DFT results

We ran transition-state theory on rev-vdW-DF2//r2SCAN+rVV10 on the reaction O-H* + HfCl4 → O-HfCl3* + HCl at a full inhibitor layer of dichlorodimethylsilane (bound by SiMe2Cl2 + H* → SiC2H6Cl* + HCl; 3.3 per nm²) on amorphous HfO2 with 6.7 OH per nm² (1.19 nm² cell, gas at 10 Pa) (remark: not checked against measurements; one patch of a glass that a learned potential made; with estimated vibrations) and found that its Arrhenius activation energy of the surface reaction starting from the adsorbed state at 250 °C is 2.06 eV, its log10(k/s⁻¹) from the adsorbed state at 250 °C is -6.7, its base-10 logarithm of the reverse rate coefficient in s⁻¹ at 250 °C is -0.9, its Arrhenius activation energy for desorption of the gaseous product at 250 °C is 0.15 eV, its base-10 logarithm of the product desorption rate constant in s⁻¹ at 250 °C is 12.7 and its log10 of the reactive sticking coefficient at 250 °C is -19.7.